We ran PBE on the (001) surface plane of bcc tantalum (thickness t = 13.3 Å) and found that its electronic density of states near the Fermi level (within about 0.2 eV) is 0.985 states/eV per atom. We ran WC on a substitutional Nb impurity at the Ta site (site 3 of 3) in Hf2 N6 Ta3 Zr1 in #156 (16.7% Nb doping) and found that its electronic density of states near the Fermi level (within about 0.4 eV) is 0.302 states/eV per atom. When a substitutional S impurity at the O site in Mg1 O6 Re1 Sr2 in #225 (1 of 24 replaced) is calculated with LDA, the electronic density of states near the Fermi level (within about 0.4 eV) is 0.365 states/eV per atom, the total spin magnetic moment of the cell is 0.008 μB and the largest local spin magnetic moment μ$_{spin}$ is 0.003 μB. We ran PBEsol on Ge1 N4 Si1 Zn2 in #7 and found that its calculated density is 5.531 g/cm³, its mean nearest-neighbor separation is 1.845 Å, its lattice constant a is 5.110 Å, its lattice constant b is 6.331 Å, its lattice parameter c is 5.337 Å and its cell angle beta (conventional cell) is 90.02 degrees. When a neutral vacancy on the Si sublattice in beta-strontium disilicide (periodic cell with 30 atoms) is calculated with PBE, the electronic density of states near the Fermi level (within about 0.4 eV) is 0.343 states/eV per atom. We ran PBE on Al2 Co1 Ni1 in #25 and found that its electronic density of states near the Fermi level (within about 0.2 eV) is 0.632 states/eV per atom and its Fermi velocity averaged over the Fermi surface is 3.048 10⁵ m/s. When Ag1 Al2 Co1 in #123 is calculated with PET-OMat-S (machine-learned potential), the volume is 14.1 A^3/atom. When an ultrathin sheet of rhombohedral chromium(III) chloride (thickness 1 layer) is calculated with PBE+D2, the ionization potential is 6.61 eV. When the (101) surface plane of collapsed tetragonal Ca122 (thickness t = 7.3 Å) is calculated with SevenNet-l3i5 (machine-learned potential), the E$_{surf}$ is 0.92 J m-2. When the (001) surface of Ni3Al4 in C2/m (13.7 Å film) is calculated with EAM (force field), the E$_{surf}$ is 1.64 J m-2. When a substitutional Cd impurity at the Al site in LuAP (LuAlO$_{3}$) in #161 (12.5% Cd doping) is calculated with PBE0, the calculated maximum gap around the Fermi energy is 5.475 eV, the calculated highest occupied to lowest unoccupied eigenvalue gap is 0.000 eV, the total spin magnetic moment of the cell is 1 μB and the largest local spin magnetic moment μ$_{spin}$ is 0.113 μB. We ran r2SCAN on C1 Hf2 N1 in #123 and found that its electronic density of states near the Fermi level (within about 0.4 eV) is 0.210 states/eV per atom, its Voigt–Reuss–Hill shear modulus is 202.2 GPa, its isotropic Young's modulus in the Voigt–Reuss–Hill (VRH) scheme is 483.8 GPa, its Voigt-Reuss-Hill Poisson ratio ν$_{VRH}$ is 0.196, its longitudinal acoustic velocity (polycrystalline average) is 6.363 km/s and its S-wave velocity of the polycrystalline material is 3.911 km/s. We ran LDA on the (100) surface of MnPBr in Pca21 (8.8 Å film) (remark: not the ground state) and found that its E$_{vac}$ − E$_{F}$ is 6.04 eV. When SnGe7SSe5Te2 in Pm is calculated with LDA (remark: doubtful: it includes the strain energy of another functional's geometry), the energy relative to the composition-weighted average of Ge$_{8}$SSe$_{5}$Te$_{2}$ and Sn$_{8}$SSe$_{5}$Te$_{2}$ in their Pm forms is 1.595 meV/atom. We ran AM05 on the (10-10) surface plane of Au1 Cu1 In2 in #164 (thickness t = 10.9 Å) (remark: doubtful) and found that its electronic density of states near the Fermi level (within about 0.2 eV) is 0.402 states/eV per atom. We ran PBE+rVV10L on the (001) surface plane of Mg1 N2 Ti1 in #62 (thickness t = 3.6 Å) (remark: doubtful: it includes the strain energy of another functional's geometry) and found that its E$_{surf}$ is 1.50 J m-2. When Ba2 Co3 O6 Sr1 in #5 is calculated with PET-OMat-S (machine-learned potential), the bulk modulus is 82 GPa. When a sheet of Ge4SSeTe2 in Pm (1 layer) is calculated with LDA (remark: doubtful), the hole effective mass (harmonic mean over directions) is 0.389 mₑ. When the (001) surface plane of Ru1 Si1 Ti1 in #62 (thickness t = 10.9 Å) is calculated with r2SCAN, the electronic density of states near the Fermi level (within about 0.2 eV) is 0.820 states/eV per atom. When the (11-20) surface plane of Ga1 In1 N1 Sb1 in #156 (thickness t = 7.8 Å) is calculated with LDA (remark: doubtful: it includes the strain energy of another functional's geometry), the E$_{surf}$ is 0.35 J m-2. When ordered SnS$_{1.25}$Se$_{0.75}$ in #6 is calculated with PBE+D3(BJ) (remark: doubtful), the CBM effective mass is 0.31 mₑ. When Cd1 K2 O3 Zn1 in #4 is calculated with PBE+D3(BJ), the hole effective mass (harmonic mean over directions) is 0.751 mₑ and the energy relative to the composition-weighted average of K$_{2}$Cd$_{2}$O$_{3}$ and K$_{2}$Zn$_{2}$O$_{3}$ in their P21/c forms is -2.296 meV/atom. We ran GFN1-xTB (tight binding) on C1 Si7 in #215 and found that its electronic density of states near the Fermi level (within about 0.4 eV) is 0.214 states/eV per atom and its mixing enthalpy (reference states: C and Si, both in space group Fd-3m) is 172.7 meV/atom. When the (001) surface plane of α-cristobalite-like carbon dioxide in #92 (thickness t = 4.2 Å) is calculated with HSE06, the electron affinity (EA) is 3.12 eV. When Al6P4SbAs in Cm is calculated with PBE+D3(BJ), the energy relative to the composition-weighted average of Al$_{3}$P$_{2}$As and Al$_{3}$P$_{2}$Sb in their Imm2 forms is 5.219 meV/atom. We ran PBE on a substitutional Sb impurity at the Sn site (next to 6 S) in ordered SnS$_{1.75}$Se$_{0.25}$ in #160 (1 of 8 replaced) (remark: doubtful: the moment doesn't fit the electron count, so bands are partly filled on this k-mesh) and found that its total spin magnetic moment of the cell is 0.553 μB and its largest local spin magnetic moment μ$_{spin}$ is 0.073 μB. When a neutral vacancy on the P sublattice in cristobalite-like boron phosphate (periodic cell with 48 atoms) is calculated with r2SCAN, the average outward relaxation of the first-neighbor shell around the defect is -0.066 Å and the largest host-atom relaxation distance is 0.236 Å. We ran r2SCAN on Pb3 Se2 Te1 in #15 and found that its lattice constant a is 7.704 Å, its lattice constant b is 13.40 Å, its lattice parameter c is 7.715 Å, its calculated density is 8.028 g/cm³, its mean nearest-neighbor separation is 3.096 Å and its cell angle beta (conventional cell) is 109.5 degrees. When the (100) surface of CoSbO4 in I-4m2 (7.8 Å film) is calculated with PBE, the electronic density of states near the Fermi level (within about 0.2 eV) is 0.394 states/eV per atom, the near-E$_{F}$ spin polarization is -57.35 % and the largest local spin magnetic moment μ$_{spin}$ is 1.756 μB. When ZnNi3O4 in Pm-3m is calculated with PBEsol (remark: not the ground state), the magnetic moment per atom is 0.42 μB per atom. We ran PBE+D3(BJ) on S2 Se3 Ta2 in #12 and found that its average distance between S and its 2 nearest neighbours is 2.367 Å and its average distance between Se and its 2 nearest neighbours is 2.595 Å. When a neutral Ge interstitial in Si4CGe3 in Amm2 (32-atom cell) is calculated with PBE, the electronic density of states near the Fermi level (within about 0.4 eV) is 0.123 states/eV per atom.